First-principles data

a shorted metal-ferroelectric-metal structure of Pca2_1 Hf0.5Zr0.5O2(001) with Mo(110) as top and bottom electrodes (8 cation planes thick, ordered alloy, bcc Mo strained to fit the film, abrupt single-domain model, polarization counted from cubic fluorite, with 1/6 O added for each outermost cation at its top interface, polarized toward the top interface, at the interface that the polarization points away from) was studied in r2SCAN+rVV10 (remark: not checked against measurements), where its density of atomic contacts across the interface between film-side Zr and electrode-side Mo equals 13.9 per nm², its shortest Zr(film)–Mo(electrode) distance equals 2.94 Å and its average length of interfacial contacts between Zr atoms of the film and Mo atoms of the electrode equals 3.41 Å.